First-principles data

| Compound | Case | Theory | Remark | min. r(N_mol···H_sheet) [angstrom] | N-O distance between the molecule's formerly bonded atoms [Å] | max. atomic displacement (sheet) [angstrom] | Total m$_{spin}$ [μB] |
|---|---|---|---|---|---|---|---|
| NO/porous h-BN (one molecule, free-standing monolayer, one six-atom ring removed, one H on each of the 6 pore-edge atoms) | dissociated and chemisorbed | r²SCAN+rVV10 | bonds of the sheet break open; the molecule pulls one of the sheet's atoms from its place; one such state, which may not be the lowest | 1.03 | 2.828 | 1.70 | 1 |